Within HSE06 on r2SCAN geometries, an O atom (bonded to 3 Ga; 2.78 Å from the defect) at an O vacancy (charge 0; the missing O was bonded to 1 Ga and 3 Zn; nearest metals Zn at 1.7 Å, Ga at 1.8 Å, Zn at 2.2 Å, Zn at 3.3 Å and Zn at 3.5 Å) in InGaZnO<sub>4</sub> in a low-density amorphous state at 5.53 g/cm³ (remark: such values missed their lab check; a learned potential made the glass) is found to have an electric quadrupole coupling constant C_Q of the O-17 nucleus of 4.83 MHz.